DFT results

Compound  Case  Theory  Remark  Result
dipolar dissociation (DD) channel e⁻ + TiF4(OH2) → F⁻ + [TiF3(OH2)]⁺ + e⁻ (gas phase)  -  B2GP-PLYP-D3(BJ)//ωB97X-D3(BJ)  not checked against measurements  thermochemical threshold at 0 K 9.56 eV
amorphous Si3N4 with 4.3 NH2 and 4.3 NH per nm²  reaction RuO4 → RuO4* (in which the surface's Si-N bond parts) at a full inhibitor layer of 1,2,4-triazole (bound by triazole + NH2* → C2H2N3* + NH3; 3.4 per nm²), 1.16 nm² cell, gas at 10 Pa  transition-state theory on rev-vdW-DF2//r2SCAN+rVV10  not checked against measurements; a structure isn't fully relaxed; from a constrained structure, not a true saddle; its edge-sharing tetrahedra may be unusually reactive; one patch of a glass that a learned potential made; the slab has a lower form; with estimated vibrations  log10 of the first-order rate constant for reaction of the adsorbed species, in s⁻¹, at 250 °C -20.2
Si-precovered Mo(110) (14.3 Si per nm²) with adsorbed MoOI3  cell cross-section 1.12 nm^2  rev-vdW-DF2  -  net adsorbate charge (Bader partitioning of the electron density) -1.91 e; change in work function due to adsorption 0.65 eV; highest harmonic vibrational frequency of the adsorbate 592 1/cm
the gas-phase dissociative ionization e⁻ + LaBr2(NH2) → LaBr(NH2) + Br⁺ + 2 e⁻  -  ωB97M-V//ωB97X-D3(BJ)  not checked against measurements  thermochemical threshold at 0 K 16.49 eV